DFT results

[r2SCAN+rVV10] Sb2Te3 (space group C2/m), (100) surface: VBM depth below vacuum = 4.97 eV
[DFT (r2SCAN)] ScIrS3 (space group R-3), (0001) surface: VBM depth below vacuum = 6.27 eV